{"formula": "the gas-phase dissociative electron attachment e⁻ + ZnMe(OPh) → ZnMe⁻ + OPh", "xc": "B2GP-PLYP-D3(BJ)//ωB97X-D3(BJ)", "remark": "not checked against measurements; spin-contaminated", "thermochemical threshold at 0 K [eV]": 2.62}
{"formula": "dissociative electron ionisation of isolated CF₃CH₂OH (products: CF₃, CH₂OH⁺, 2 e⁻)", "case": "parent molecule: 2,2,2-trifluoroethanol", "xc": "CCSD(T)//ωB97X-D3(BJ)", "thermochemical threshold at 0 K [eV]": 11.62}